wurtzite ZnO with Ca on 16.7% of the cation sites, stress-free, one quasi-random Zn40Ca8O48 cell by r2SCAN+rVV10 => average volume per cation 24.86 Å³, ratio of lattice constants c/a 1.572, average internal cell parameter u, in units of c 0.3876
Dy-substituted GaN in the layered hexagonal phase, kept flat, with Dy at 33.3% cation-site occupancy, stress-free, one quasi-random Ga32Dy16N48 cell by r2SCAN+rVV10 => average volume per cation 26.13 Å³, ratio of lattice constants c/a 1.365
Ti-doped rocksalt Al0.75Sc0.25N with Ti on 18.8% of cation sites and charge-compensating cation vacancies on 6.25%, stress-free, one quasi-random Al24Sc12Ti9N48 cell by r2SCAN+rVV10 => average volume per cation 18.70 Å³
B-substituted wurtzite Al0.67Sc0.33N (4.17% cation-site substitution), stress-free, one quasi-random Al30Sc16B2N48 cell, lowest unconstrained path found for polarization reversal in 48 formula units by r2SCAN+rVV10 => volume per cation at the transition state 23.07 Å³, axial ratio c/a at the transition state 1.525, theoretical band gap (at the transition state) 2.9 eV
B-substituted wurtzite AlN (8.33% cation-site substitution), (0001) film at -3% biaxial strain, one quasi-random Al44B4N48 cell, lowest unconstrained path found for polarization reversal in 48 formula units by r2SCAN+rVV10 => volume per cation at the transition state 19.50 Å³, axial ratio c/a at the transition state 1.720, theoretical band gap (at the transition state) 4.8 eV
Ga-substituted wurtzite Al0.75Sc0.25N (16.7% cation-site substitution), stress-free, one quasi-random Al28Sc12Ga8N48 cell by r2SCAN+rVV10 => average volume per cation 22.79 Å³, ratio of lattice constants c/a 1.565, average internal cell parameter u, in units of c 0.3883
La-substituted wurtzite AlN (16.7% cation-site substitution), (0001) film at -3% biaxial strain, one quasi-random Al40La8N48 cell, lowest unconstrained path found for polarization reversal in 48 formula units by r2SCAN+rVV10 => volume per cation at the transition state 23.01 Å³, axial ratio c/a at the transition state 1.704, theoretical band gap (at the transition state) 2.7 eV
polar Pca2₁ ZrO2 containing Sr on 3.12% of cation sites together with compensating O-site vacancies on 1.56% of O sites, (111) film at -3% biaxial strain, one quasi-random Zr31SrO63 cell, lowest unconstrained path found for polarization reversal in 32 formula units by r2SCAN+rVV10 => volume per cation at the transition state 33.02 Å³, theoretical band gap (at the transition state) 4.0 eV
tetragonal (P42/nmc) ZrO2 with In on 6.25% of the cation sites and compensating vacancies on 1.56% of the O sites, clamped to the polar phase's (111) plane at -2% biaxial strain, in its own lowest orientation, one quasi-random Zr30In2O63 cell by r2SCAN+rVV10 => average volume per cation 33.54 Å³, average in-plane normal stress, (σ_1 + σ_2)/2, tension positive -2.1 GPa
(Zn, O)-codoped GaN in the layered hexagonal structure (buckling fixed at zero, 8.33% cation and 8.33% anion substitution, respectively), stress-free, one quasi-random Ga44Zn4N44O4 cell by r2SCAN+rVV10 => average volume per cation 22.27 Å³, ratio of lattice constants c/a 1.421
antipolar Pbca phase of Hf0.5Zr0.5O2 with 6.25% Ge substitution on the cation sublattice, clamped to the polar phase's (111) plane at -2% biaxial strain, in its own lowest orientation, one quasi-random Hf15Zr15Ge2O64 cell by r2SCAN+rVV10 => average volume per cation 32.42 Å³, average in-plane normal stress, (σ_1 + σ_2)/2, tension positive -5.6 GPa
B-substituted wurtzite GaN (8.33% cation-site substitution), (0001) film at -3% biaxial strain, one quasi-random Ga44B4N48 cell, uniform polarization reversal through the layered hexagonal structure by r2SCAN+rVV10 => volume per cation at the transition state 23.73 Å³, axial ratio c/a at the transition state 1.967, theoretical band gap (at the transition state) 2.2 eV
wurtzite AlN alloyed with Be and Si at 12.5% and 12.5% of the cation sites, respectively, stress-free, one quasi-random Al36Be6Si6N48 cell, uniform polarization reversal through the layered hexagonal structure by r2SCAN+rVV10 => volume per cation at the transition state 18.68 Å³, axial ratio c/a at the transition state 1.288, theoretical band gap (at the transition state) 3.5 eV
non-polar Pbcn phase of HfO2 with 18.8% of the cations replaced by Al and 4.69% of the O sites vacant for charge compensation, stress-free, one quasi-random Hf26Al6O61 cell by r2SCAN+rVV10 => average volume per cation 34.75 Å³
wurtzite Al0.75Sc0.25N with La on 8.33% of the cation sites, (0001) film at +2% biaxial strain, one quasi-random Al32Sc12La4N48 cell, lowest unconstrained path found for polarization reversal in 48 formula units by r2SCAN+rVV10 => volume per cation at the transition state 24.40 Å³, axial ratio c/a at the transition state 1.488, theoretical band gap (at the transition state) 2.7 eV
charge-compensated Ca-doped tetragonal Hf0.5Zr0.5O2 (P42/nmc) with Ca on 6.25% of cation sites and vacancies on 3.12% of O sites, clamped to the polar phase's (001) plane at 0% biaxial strain, in its own lowest orientation, one quasi-random Hf15Zr15Ca2O62 cell by r2SCAN+rVV10 (remark: the tetragonal cell is distorted, and is tetragonal only on average) => average volume per cation 33.75 Å³, average in-plane normal stress, (σ_1 + σ_2)/2, tension positive 1.1 GPa
wurtzite Al0.67Sc0.33N with Ga on 16.7% of the cation sites, stress-free, one quasi-random Al24Sc16Ga8N48 cell, uniform polarization reversal through the layered hexagonal structure by r2SCAN+rVV10 => volume per cation at the transition state 22.24 Å³, axial ratio c/a at the transition state 1.275, theoretical band gap (at the transition state) 2.0 eV
rock-salt AlN doped with 33.3 at.% Dy (cation basis), stress-free, one quasi-random Al32Dy16N48 cell by r2SCAN+rVV10 => average volume per cation 22.02 Å³
polar ZrO2 (Pca2_1, No. 29) with 12.5% La occupancy of the cation positions, the dopants grouped on adjoining sites and 3.12% of the O positions left empty to compensate, stress-free, Zr28La4O62 cell by r2SCAN+rVV10 (remark: the polar phase is strongly distorted) => average volume per cation 35.28 Å³, average polar anion displacement relative to the fluorite structure 0.206 angstrom
wurtzite ZnO, (0001) film at -2% biaxial strain by r2SCAN+rVV10 => average volume per cation 22.95 Å³, ratio of lattice constants c/a 1.678, average internal cell parameter u, in units of c 0.3689, average in-plane normal stress, (σ_1 + σ_2)/2, tension positive -4.5 GPa
monoclinic Hf0.5Zr0.5O2, space group P21/c, with Si substituted on 6.25% of the cation sublattice, clamped to the polar phase's (111) plane at -1% biaxial strain, in its own lowest orientation, one quasi-random Hf15Zr15Si2O64 cell by r2SCAN+rVV10 (remark: the monoclinic phase is strongly distorted) => average volume per cation 34.65 Å³, average in-plane normal stress, (σ_1 + σ_2)/2, tension positive 1.6 GPa
ZrO2:Ce in the polar orthorhombic phase at 12.5% cation substitution, the dopants filling adjacent (100) cation planes in turn, stress-free, Zr28Ce4O64 cell, lowest unconstrained path found for polarization reversal in 32 formula units by r2SCAN+rVV10 => volume per cation at the transition state 34.77 Å³, theoretical band gap (at the transition state) 2.5 eV
wurtzite GaN co-doped with Be on 8.33% of cation sites and O on 8.33% of anion sites, stress-free, one quasi-random Ga44Be4N44O4 cell, lowest unconstrained path found for polarization reversal in 48 formula units by r2SCAN+rVV10 => volume per cation at the transition state 22.53 Å³, axial ratio c/a at the transition state 1.646, theoretical band gap (at the transition state) 2.3 eV
polar orthorhombic (Pca21) Hf0.5Zr0.5O2 with Ce on 6.25% of the cation sites, (001) film at +1% biaxial strain, one quasi-random Hf15Zr15Ce2O64 cell, uniform polarization reversal through the tetragonal structure by r2SCAN+rVV10 (remark: the tetragonal structure is no minimum here, so the path may pass by others) => volume per cation at the transition state 34.52 Å³, theoretical band gap (at the transition state) 2.6 eV